According to r2SCAN on r2SCAN+rVV10 geometries, a surface Hf atom (bonded to 7 O; 2.5 Å below the adsorbate-free surface's top heavy atom) beside intact adsorbed AlMe3 on non-crystalline HfO2 carrying 6.7 OH per nm² of surface (coverage = 0.84/nm2) (remark: one small patch, and a learned potential made the glass; a bond of the surface opens) has an initial-state Bader charge of Hf (no core hole) of 2.66 e and a Bader charge on Hf in the core-hole state, including the charge of the hole of 2.81 e.